Computed values

BeAl₂SiN₄ (space group I-42m) by rMGGAC (remark: doubtful) -> harmonic mean of the directional hole effective masses 0.744 m₀
Ba₂MgAl₂O₆ (space group R-3m) by r2SCAN -> harmonic mean of the directional hole effective masses 1.234 m₀, highest Γ-point phonon frequency of the simulation cell 913.6 1/cm
ZrSn₂S₃Se₃ (space group P3m1) by r2SCAN -> harmonic mean of the directional hole effective masses 0.289 m₀
YPb₂BiO₆ (space group C2/m) by PBEsol (remark: doubtful) -> harmonic mean of the directional hole effective masses 1.328 m₀
Pb₃MgS₄ (space group R-3m) by PBEsol (remark: doubtful: the gap is so narrow that the bands may be inverted) -> harmonic mean of the directional hole effective masses 0.179 m₀
LiTiPdTl (space group F-43m) by AM05 -> harmonic mean of the directional hole effective masses 0.959 m₀
ordered Mg₀.₅Hg₀.₅O (space group R-3m) by LDA -> harmonic mean of the directional hole effective masses 1.298 m₀
NaAg₂AlF₆ (space group Fm-3m) by r2SCAN (remark: doubtful) -> harmonic mean of the directional hole effective masses 3.505 m₀
Ba₂SrGa₂AsP₃ (space group Cm) by r2SCAN (remark: doubtful: the gap is so narrow that the bands may be inverted) -> harmonic mean of the directional hole effective masses 0.289 m₀
P2Se3 (space group P-3m1) by rMGGAC -> harmonic mean of the directional hole effective masses 0.393 m₀
Zn₇S₄Se₃ (space group R3m) by r2SCAN -> harmonic mean of the directional hole effective masses 0.436 m₀
ordered Cd₀.₇₅Hg₀.₂₅S₀.₇₅Te₀.₂₅ (space group R3m) by r2SCAN -> harmonic mean of the directional hole effective masses 0.248 m₀
ordered Cd₀.₂₅Hg₀.₅Zn₀.₂₅S (space group Amm2) by PBEsol (remark: doubtful: the gap is so narrow that the bands may be inverted) -> harmonic mean of the directional hole effective masses 0.118 m₀
FrCu3S2 (space group P-3m1) by r2SCAN -> harmonic mean of the directional hole effective masses 0.705 m₀
MgPb₂SSe₂ (space group P-3m1) by r2SCAN -> harmonic mean of the directional hole effective masses 0.211 m₀
ScSbO3 (space group R3m) by HSE06 (remark: doubtful) -> harmonic mean of the directional hole effective masses 1.783 m₀
Sr₃AsCl₃ (space group Pm-3m) by r2SCAN -> harmonic mean of the directional hole effective masses 0.426 m₀
CsRbKIrBr₆ (space group F-43m) by MS-PBEl -> harmonic mean of the directional hole effective masses 3.132 m₀
ordered In₀.₄Ga₀.₂Al₀.₄Sb (space group I-4m2) by optB86b-vdW (remark: doubtful: the gap is so narrow that the bands may be inverted) -> harmonic mean of the directional hole effective masses 0.045 m₀
Hf₃TeSe₈ (space group R-3m) by r2SCAN+rVV10 -> harmonic mean of the directional hole effective masses 0.651 m₀
CdAlInSeTe₃ (space group P1) by MS0 -> harmonic mean of the directional hole effective masses 0.336 m₀, ΔE_mix vs. P1 CdAl₂SeTe₃ and P1 CdIn₂SeTe₃ -0.525 meV per atom
Ag₂FeSiS₄ (space group Fmm2) by HSE06 (remark: doubtful) -> harmonic mean of the directional hole effective masses 0.964 m₀
Ga₂AlBSb₄ (space group I-42m) by PBEsol -> harmonic mean of the directional hole effective masses 0.106 m₀, Hill-averaged shear modulus GH 37.87 GPa, Young's modulus (Voigt–Reuss–Hill average) 94.39 GPa, single-crystal elastic constant C11 99.70 GPa, single-crystal elastic constant C12 44.06 GPa
ordered Cu₂ZnSi₀.₅Ge₀.₅Se₂.₅S₁.₅ (space group P1) by AM05 -> harmonic mean of the directional hole effective masses 0.316 m₀
KAgF₂ (space group P6₃/mmc) by HLE16 -> harmonic mean of the directional hole effective masses 5.155 m₀
FrCs₃Br₄Cl₄ (space group Amm2) by r2SCAN (remark: doubtful) -> harmonic mean of the directional hole effective masses 1.304 m₀
AgAsN₂ (space group I-42d) by HSE06 (remark: doubtful) -> harmonic mean of the directional hole effective masses 1.283 m₀
MgSbO₃ (space group R-3) by r2SCAN -> harmonic mean of the directional hole effective masses 1.933 m₀
ordered Al₀.₂₅Ga₀.₇₅SF (space group P3m1) by rVV10 -> harmonic mean of the directional hole effective masses 1.813 m₀, Hill-averaged shear modulus GH 19.38 GPa, Young's modulus (Voigt–Reuss–Hill average) 49.62 GPa, single-crystal elastic constant C11 95.65 GPa, single-crystal elastic constant C12 32.94 GPa, single-crystal elastic constant C13 18.78 GPa
ordered Sn₀.₂Ge₀.₈Se₀.₄Te₀.₆ (space group Cm) by r2SCAN (remark: doubtful) -> harmonic mean of the directional hole effective masses 0.230 m₀
AgInSSe (space group Cc) by TASK -> harmonic mean of the directional hole effective masses 0.430 m₀
BeCd2HgSe4 (space group Pmm2) by GLLB-SC -> harmonic mean of the directional hole effective masses 0.268 m₀